Calculated properties

When the (021) surface of KCuPtS3 [Cmcm] is calculated with DFT-r2SCAN, the E_surf is 0.33 J m⁻².
We ran DFT-r2SCAN on the MgTaCoOs(221) surface [F-43m, cubic] and found that its E_surf is 2.57 J m⁻².
When the Co7Ni2(10-10) surface [P-31m, trigonal] is calculated with DFT-r2SCAN, the E_surf is 2.59 J m⁻².
We ran DFT-r2SCAN on the (12-32) surface of Ac3AsS3 [R3c] and found that its E_surf is 0.86 J m⁻².